Task: estimate the r2SCAN+rVV10 result for the reaction P-O + H2 → P-H + H-O of one molecule with one P-O bond in PSG with a cation fraction P/(P + Si) of 1/9 (model Si$_{32}$P$_4$O$_{74}$) (at one 1.55 Å bond picked for a low transition state, with the attacked P bonded to 4 O, and the leaving O to 1 P and 1 Si at an angle of 147° to the bond, with the molecule beside it, before it reacts) (remark: the glass is a bond-switching model).
Answer: distance between the attacked P and the leaving O 1.55 Å, distance between the attacked P and the attacking H of the molecule 3.84 Å, attacking hydrogen–transferred hydrogen separation 0.75 Å and d(O_leaving–H_transferred) 3.37 Å

Task: estimate the r2SCAN+rVV10 result for the reaction P-O + H2 → P-H + H-O of one molecule with one P-O bond in borophosphosilicate glass with three B and two P to 14 Si (modelled as Si28B6P4O75) (at one 1.58 Å bond picked for a low transition state, with the attacked P bonded to 4 O, and the leaving O to 1 P and 1 Si at an angle of 122° to the bond, with the molecule beside it, before it reacts) (remark: the glass is a bond-switching model).
Answer: distance between the attacked P and the leaving O 1.58 Å, distance between the attacked P and the attacking H of the molecule 5.77 Å, attacking hydrogen–transferred hydrogen separation 0.75 Å and d(O_leaving–H_transferred) 6.13 Å